crystal	space group	functional	energy relative to the C2/m order with 42% unlike pairs [meV/atom]
ordered Mg0.75Zn0.25O	C2/c	DFT-LDA	0.025